Calculated properties

[HSE06] SrLaAgSe3 [C2/m]: volume = 28.2 Å³ per atom
[optB86b-vdW] Ni5S [C2/m]: density of states within about 0.2 eV of the Fermi level = 1.172 states/eV per atom